PdPt2Cu2 (Cmmm) by r2SCAN meta-GGA => reflectance at 450 nm 60 %, reflectance at 550 nm 67 %, reflectance at 633 nm 71 %, reflectance at 650 nm 72 %